Calculated properties

Compound; Space group; System; experiment; Functional; Result
Li13 Sn5; P-3m1, no. 164; under 9 GPa pressure; "Li13 Sn5 (P-3m1) at ambient pressure: density 3.46 g/cm³; Li13 Sn5 (trigonal, P-3m1) at ambient pressure: a = 4.7, c = 17.12 Å"; DFT (r2SCAN); "unit-cell edge length a 4.375 Å; lattice parameter c 16.04 Å; ρ_calc 4.271 g/cm³; ⟨dNN⟩ 2.617 Å; shortest Li nearest-neighbour distance 2.584 Å; maximum first-shell bond length around lithium 3.205 Å"
4H-ZnS; -; -0.8% (0001) biaxial strain; "unstrained ZnS (4H, P63mc): a = 3.82, c = 12.48 Å; unstrained ZnS (phase not stated): density 4 g/cm³"; DFT (PBEsol); "unit-cell edge length a 3.756 Å; lattice parameter c 12.46 Å; ρ_calc 4.250 g/cm³; ⟨dNN⟩ 2.311 Å; shortest Zn nearest-neighbour distance 2.310 Å; maximum first-shell bond length around zinc 2.321 Å"
In2 Sr1; P6_3/mmc, no. 194; uniaxial strain ε = -1% along [1-100]; -; DFT (PBE); "unit-cell edge length a 5.065 Å; lattice parameter c 8.163 Å; ρ_calc 5.772 g/cm³; ⟨dNN⟩ 3.131 Å; shortest In nearest-neighbour distance 3.011 Å; maximum first-shell bond length around indium 3.813 Å"
Cd1 Mg3 O8 Si1 Sn1; R3m, no. 160; -; -; DFT (PBEsol); "unit-cell edge length a 6.063 Å; lattice parameter c 14.62 Å; ρ_calc 4.927 g/cm³; ⟨dNN⟩ 1.890 Å"
As3 In4 P1; P-43m, no. 215; uniaxial strain ε = -0.8% along [111]; -; DFT (r2SCAN); "unit-cell edge length a 6.048 Å; ρ_calc 5.367 g/cm³; ⟨dNN⟩ 2.595 Å; shortest P nearest-neighbour distance 2.571 Å; maximum first-shell bond length around phosphorus 2.578 Å; average lateral strain 0.186 %"
Hf3 N4 Ti1; C2/m, no. 12; +0.75% (010) biaxial strain; -; DFT (PBE); "unit-cell edge length a 10.58 Å; b-axis length 3.160 Å; lattice parameter c 5.547 Å; ρ_calc 11.63 g/cm³; ⟨dNN⟩ 2.231 Å; shortest Hf nearest-neighbour distance 2.226 Å"
Ba1 S6 Sn1 Ti2; P4/mmm, no. 123; -; -; DFT (PBE); "unit-cell edge length a 4.805 Å; lattice parameter c 9.525 Å; ρ_calc 4.109 g/cm³; ⟨dNN⟩ 2.579 Å; shortest S nearest-neighbour distance 2.352 Å; maximum first-shell bond length around sulfur 2.410 Å"
Cd1 Se1 Te1 Zn1; R3m, no. 160; -; -; DFT (PBE); "unit-cell edge length a 4.369 Å; lattice parameter c 21.36 Å; ρ_calc 5.425 g/cm³; ⟨dNN⟩ 2.578 Å"
YSc2Ga2N5; R3m; -; -; DFT (r2SCAN); "unit-cell edge length a 3.185 Å; lattice parameter c 38.48 Å; ρ_calc 5.720 g/cm³; ⟨dNN⟩ 2.222 Å"
Al1 As3 B2; P-3m1, no. 164; under 1.5 GPa pressure; -; PBE+D3(BJ); "unit-cell edge length a 3.344 Å; lattice parameter c 19.58 Å; ρ_calc 4.788 g/cm³; ⟨dNN⟩ 2.074 Å; shortest Al nearest-neighbour distance 2.108 Å; maximum first-shell bond length around aluminum 2.108 Å"
D1a MoNi4; -; +1% (001) biaxial strain; unstrained MoNi4 (β, tetragonal, I4/m): a = 5.683, c = 3.592 Å; DFT (PBE); "unit-cell edge length a 5.789 Å; lattice parameter c 3.514 Å; ρ_calc 9.328 g/cm³; ⟨dNN⟩ 2.535 Å; shortest Ni nearest-neighbour distance 2.534 Å; maximum first-shell bond length around nickel 2.593 Å"
Pt1 S3 Se1 Sn1; -; 2D form, uniaxially strained by +3% along a shortest lattice vector; -; DFT (PBE); "unit-cell edge length a 3.795 Å; b-axis length 6.326 Å; ⟨dNN⟩ 2.459 Å; out-of-plane distance between the outermost atoms 2.776 Å; shortest Se nearest-neighbour distance 2.528 Å; maximum first-shell bond length around selenium 2.705 Å"